Task: estimate the DFT (r2SCAN) result for the (10-10) surface of Nb in P63/mmc (14.1 Å film).
Answer: surface energy 2.26 J m-2
Experimentally, Nb (Im-3m) has a mean surface energy of 2.1 J/m² (high temperature, near melting point).

Task: estimate the DFT (r2SCAN) result for the (100) facet of PbCa₄Te₅ in No. 139 (6.7 Å thick film).
Answer: surface energy 0.70 J m-2

Q: What does PET-OMat-S (machine-learned potential) give for the (101) facet of Sn₂Rh₂Sr in No. 139 (12.3 Å thick film)?
A: The surface energy is 0.96 J m-2.

Q: What does SevenNet-0 (machine-learned potential) give for the (100) surface of Ca2CuO3 in Immm (9.7 Å film)?
A: The surface energy is 1.20 J m-2.